DFT results

OH-terminated amorphous SiO₂ (4.1 OH nm⁻²), band of the symmetric Si-O stretch of O bonded to two Si (mixed with the rock of CH3 bonded to Si; motion of the slab's own bonds; 2 modes per cell) at the reacting site after the step O-H* + O-SiMe2(NMe2)* → (O)2SiMe2* + HNMe2 (earlier: SiMe2(NMe2)2 binds at O-H and loses NMe2 as HNMe2), 1.5 nm² supercell by r²SCAN+rVV10 (remark: such values missed their lab check in r2SCAN+rVV10; one small patch, and a learned potential made the glass; the product may have lower forms; less sure, as it couples to atoms that were held) -> harmonic wavenumber of the band's lowest mode 731 cm-1, harmonic wavenumber of the band's highest mode 765 cm-1, harmonic wavenumber (as seen by a field normal to the surface) 731 cm-1, harmonic wavenumber (as seen by a field parallel to the surface) 757 cm-1